Simulation summary

crystal, system, method, remark, result
near-interface O vacancy in HfO2/GaAs(110), "interface 1 (upper GaAs(110) against HfO2) + 2.0 Å into a-HfO2, site with 3 bonded Hf", HSE06 hybrid DFT, one site in one model; this method missed its lab check; includes rebonding, vertical charge transition level above the GaAs VBM (charge +1 → 0) 1.26 eV; reorganisation energy released in charge state 0 after vertical charge transition from +1 0.76 eV; vertical charge transition level above the GaAs VBM (charge 0 → +1) -0.32 eV; reorganisation energy released in charge state +1 after vertical charge transition from 0 0.83 eV; ΔQ (+1/0) 5.9 amu^½ Å
an As vacancy near the interface of Al2O3 on Ga-terminated GaAs(001), "4.7 Å into the GaAs from interface 1, the upper cation-terminated (001) face of GaAs against Al2O3, at a site bonded to 4 Ga", HSE06 hybrid DFT, one site in one model; one charge is only metastable; this method missed its lab check, vertical charge transition level above the GaAs VBM (charge +2 → +1) 0.49 eV; reorganisation energy released in charge state +1 after vertical charge transition from +2 0.76 eV; ΔQ (+2/+1) 13.4 amu^½ Å